Computed values

the aqueous [GaCl6]³⁻ ion (octahedral, spin multiplicity 1) was studied in ωB97M-V/SMD//B3LYP-D4 with no outer waters, where its Wiberg bond order from Ga to Cl equals 0.55.
Within ωB97M-V/SMD//B3LYP-D4 with no outer waters, [GaCl(OH)(H2O)4]+ (solvent: water) (octahedral, spin multiplicity 1) is found to have a Wiberg bond order from Ga to Cl of 0.74, a Wiberg bond order from Ga to hydroxide of 0.65 and a Wiberg bond order from Ga to water of 0.33.
[GaCl2(OH)(H2O)2](aq) (singlet, trigonal-bipyramidal structure) was studied in ωB97M-V/SMD//B3LYP-D4 with no outer waters, where its Wiberg bond order from Ga to Cl equals 0.79, its Wiberg bond order from Ga to hydroxide equals 0.69, its lowest Wiberg bond order from Ga to water equals 0.29 and its highest Wiberg bond order from Ga to water equals 0.30.